Simulation summary

crystal  space group  functional  formation energy per atom [eV atom⁻¹]
Tl₂Cd₂Te₃  #119  r²SCAN  -0.4